First-principles data

CsKCa6Ge2As2 (P2/m, #10) was studied in r2SCAN meta-GGA, where its area fraction of the dominant facet family in the Wulff shape equals 79 %, its Wulff shape flatness equals 7.35, its elongation ratio of the Wulff shape equals 1 and its ΔE_f (5 nm particle) equals -0.779 eV/atom. Within r2SCAN meta-GGA, NdBN2 (R-3c) (remark: 4f moments left out) is found to have a magnetization M of 0.0 μ_B/atom. Within rev-vdW-DF2, TiTa3S6 (P63/mcm, #193) is found to have a calculated band gap of 0.0 eV. Within r2SCAN meta-GGA, SrAg2O4 (P42/mmc) is found to have a modulus of rigidity (G) of 28 GPa and a tensile modulus of 72 GPa. The (210) surface plane of Ba2Sc2O5 (Pbam, #55) was studied in r2SCAN meta-GGA, where its specific surface energy equals 0.9 J/m². Ti4RuSe8 (P-3m1, #164) was studied in r2SCAN meta-GGA, where its mean atomic volume equals 20 Å³/atom. Ti2Ni3Si (P63/mmc) was studied in r2SCAN meta-GGA, where its maximum local magnetic moment equals 0.57 μ_B, its saturation magnetic polarisation J_s equals 0.26 T, its Fermi-level spin polarization magnitude equals 42 % and its lowest energy among non-FM spin configurations, referenced to FM equals 5 meV per magnetic atom. Within r²SCAN+D4, HfMo6S14Cl12 (C2/m, #12) is found to have a ΔE_f of -1.1 eV/atom. Within r2SCAN meta-GGA, Tm2ZrNi2 (P-1, #2) (remark: 4f moments left out) is found to have a magnetization M of 0.0 μ_B/atom. Within r2SCAN meta-GGA, the (130) surface plane of LaIrO (Cmcm, #63) is found to have a work function Φ of 3.4 eV. The neutral point defect V_O in Mg2NiW2TeO12 (P2/c, #13) was studied in HSE06 hybrid DFT, where its vacancy-induced change in total magnetic moment equals 0.00 μ_B. Within HSE06 hybrid DFT, Lu2YScC3 (P2221, #17) is found to have a calculated min. direct gap of 1.09 eV and a calculated E_g^SOC of 1.07 eV. Within an optimally tuned hybrid (PBE-based), α-bismuth orthoarsenate is found to have a tuned SR EXX fraction of 25.7 % and a ⟨r²⟩ − ⟨r⟩² of the Wannier function used for tuning of 0.91 Å². Within r2SCAN meta-GGA, PbMg2O4 (P4122) is found to have a ΔE_f of -2.1 eV/atom. The (110) surface plane of CsAlSe2 (C2/c, #15) was studied in r2SCAN meta-GGA, where its specific surface energy equals 0.1 J/m². Within r2SCAN meta-GGA, the (010) surface plane of Lu2Sc4WN8 (Imm2, #44) is found to have a specific surface energy of 1.1 J/m². Mg2Sc2Sn2O9 (P-3c1, #165) was studied in HSE06 hybrid DFT, where its calculated band gap equals 4.8 eV. Within r2SCAN meta-GGA, ordered Sc0.2Ga0.8N (R3m, #160) is found to have a mean atomic volume of 12 Å³/atom. CaY2C (R-3m) was studied in r2SCAN meta-GGA, where its ΔE_f equals -0.2 eV/atom. TaIrCuGa (F-43m) was studied in r2SCAN meta-GGA, where its calculated min. direct gap equals 1.22 eV. Within r²SCAN+D4, GeSi4As (R-3m, #166) is found to have a mean atomic volume of 21 Å³/atom. SrMgO2 (P4/mmm, #123) was studied in r²SCAN+U, where its D_calc equals 4.28 g/cc. Within r2SCAN meta-GGA, the (110) surface of ZnBe3Te4 (Pmn21) is found to have a specific surface energy of 0.4 J/m². LiNbO3-type gallium iron oxide was studied in r²SCAN+U, where its D_calc equals 5.81 g/cc and its E_hull (compound itself excluded from the hull) equals 28 meV/atom. Experiment gives FeGaO3 (phase not stated) a density of 5.53 g/cm³ (Ga(2-x)Fe(x)O3 with x about 1, orthorhombic).